{"compound": "La4Lu", "space_group": "Immm", "method": "GGA-PBEsol", "logarithmic average phonon frequency ω_log [meV]": 7.0, "London penetration depth λL in the clean limit [nm]": 79, "clean-limit coherence length [nm]": 20, "superconducting gap anisotropy on the Fermi surface [%]": 20, "product λ⟨ω²⟩ of EPC constant and mean square phonon frequency [meV²]": 79}
{"compound": "BaMn2Sb2", "space_group": "I4/mmm", "method": "r²SCAN", "magnetization M [μ_B/atom]": 0.00}
{"compound": "potassium hexachloroplumbate(IV) (K2PbCl6)", "space_group": "P-31m", "method": "r2SCAN+rVV10", "magnetization M [μ_B/atom]": 0.00}
{"compound": "Cs3MgBr5", "space_group": "I4/mcm", "method": "r²SCAN", "magnetization M [μ_B/atom]": 0.00}
{"compound": "PdSeS", "space_group": "Cc", "method": "r²SCAN", "ρ [g/cm3]": 6.11, "signed distance to the hull of all other phases (positive above) [meV per atom]": 33, "atomisation energy per atom [eV atom⁻¹]": 3.50}
{"compound": "NaAgAs2S4", "space_group": "C2", "method": "r²SCAN", "magnetization M [μ_B/atom]": 0.00}
{"compound": "BaNiSb", "space_group": "P-6m2", "method": "r²SCAN", "computed E_gap [eV]": 0.00}
{"compound": "LiRuCuSi", "space_group": "F-43m", "method": "GGA-PBEsol", "atomic volume [Å^3/atom]": 11.5}